| Compound | Space group | System | Method | Average DOS within approximately ±0.4 eV of the Fermi level [states/eV per atom] |
|---|---|---|---|---|
| Sc6BSe5 | C2/m | S substitutional on Se (site 3 of 3), site fraction 1/15 | LDA | 0.446 |
| Y8FeGa2 | C2/m | - | HSE06 | 0.640 |